First-principles data

Q: What does PBEsol give for the tantalum titanium silicide TaTiSi2 (R-3m)?
A: The mean atomic volume is 16.3 A^3/atom.

Q: What does PET-OMat-S (machine-learned potential) give for the sodium lithium silver sulfide Na6LiAgS4 (C2/m) (+1% biaxial strain in the (010) plane)?
A: The mean atomic volume is 23.8 A^3/atom.